## second intermediate in the aqueous cleavage of the Si-O bond of Si(CH3)(OH)2-OSiH3 (a cluster model of a low-k organosilicate) by HF with HCl, 3 further explicit waters, etchant at 1 mol/L, its parts already together, associative path; at this point: adduct
ωB97M-V/SMD//B3LYP-D4 results
Si-O Wiberg bond order (bond to the leaving group): 0.36
intrinsic atomic orbital charge on the central Si: 1.85 e
intrinsic atomic orbital charge on the leaving O: -0.86 e
Si-F Wiberg bond order (new bond): 0.53

## the first transition state in the aqueous cleavage of the Si-O bond of Si(OH)3-OSiH3 (a cluster model of SiO2) by HF, 3 further explicit waters, etchant at 1 mol/L, associative path; at this point: Si-F forms and 2 H transfers
ωB97M-V/SMD//B3LYP-D4 results
Si-O Wiberg bond order (bond to the leaving group): 0.63
intrinsic atomic orbital charge on the central Si: 1.90 e
intrinsic atomic orbital charge on the leaving O: -1.04 e
Si-F Wiberg bond order (forming bond): 0.27

## fourth transition state in the aqueous cleavage of the Si-O bond of SiF3-OAs(OH)2 (a cluster model of arsenic-doped oxide) by OH⁻, 3 further explicit waters, etchant at 1 mol/L, associative path; at this point: H transfer
ωB97M-V/SMD//B3LYP-D4 results
Si-O Wiberg bond order (bond to the leaving group): 0.39
intrinsic atomic orbital charge on the central Si: 1.94 e
intrinsic atomic orbital charge on the leaving O: -0.77 e

## intermediate that forms as the OH⁻ ion splits the Si–O bond of an aqueous Si(OH)<sub>3</sub>-OSiH<sub>3</sub> cluster used to model SiO<sub>2</sub>, 3 further explicit waters, etchant at 1 mol/L, associative path; at this point: adduct
ωB97M-V/SMD//B3LYP-D4 results
Si-O Wiberg bond order (bond to the leaving group): 0.54
intrinsic atomic orbital charge on the central Si: 1.86 e
intrinsic atomic orbital charge on the leaving O: -1.05 e

## the first transition state in the aqueous cleavage of the Si-O bond of Si(CH3)(OH)2-OSiH3 (a cluster model of a low-k organosilicate) by water (helped by NH4⁺), 3 further explicit waters, etchant at 1 mol/L, associative path; at this point: Si-O forms and 2 H transfers
ωB97M-V/SMD//B3LYP-D4 results
Si-O Wiberg bond order (bond to the leaving group): 0.49
intrinsic atomic orbital charge on the central Si: 1.76 e
intrinsic atomic orbital charge on the leaving O: -1.02 e
Si-O Wiberg bond order (forming bond): 0.51

## third transition state in the aqueous cleavage of the Si-O bond of Si(OSiH3)2(CH3)-OSiH3 (a cluster model of a low-k organosilicate) by water, 3 further explicit waters, in pure water, associative path; at this point: Si-O breaks and 3 H transfers
ωB97M-V/SMD//B3LYP-D4 results
Si-O Wiberg bond order (bond to the leaving group): 0.47
intrinsic atomic orbital charge on the central Si: 1.76 e
intrinsic atomic orbital charge on the leaving O: -0.99 e

## first transition state in the aqueous cleavage of the Si-O bond of Si(CH2Cl)(OH)2-OSiH3 (a cluster model of a low-k film or a silane's monolayer) by OH⁻, 3 further explicit waters, etchant at 1 mol/L, associative path; at this point: Si-O forms and H transfer
ωB97M-V/SMD//B3LYP-D4 results
Si-O Wiberg bond order (bond to the leaving group): 0.66
intrinsic atomic orbital charge on the central Si: 1.79 e
intrinsic atomic orbital charge on the leaving O: -1.03 e
Si-O Wiberg bond order (forming bond): 0.20

## the intermediate in the aqueous cleavage of the Si-O bond of Si(OH)2F-OSiH3 (a cluster model of SiO2) by water (helped by ethylenediamine), 3 further explicit waters, etchant at 1 mol/L, associative path; at this point: adduct
ωB97M-V/SMD//B3LYP-D4 results
Si-O Wiberg bond order (bond to the leaving group): 0.51
intrinsic atomic orbital charge on the central Si: 1.89 e
intrinsic atomic orbital charge on the leaving O: -1.03 e